Calculated properties

DFT-PBEsol run on Sn₂SiGeO₈ [Pmmm] (remark: doubtful: the cell and its end members may not have kept one structure) finished: mixing enthalpy with respect to Pmmm SnGeO₄ and Pmmm SnSiO₄ = -2.722 meV atom⁻¹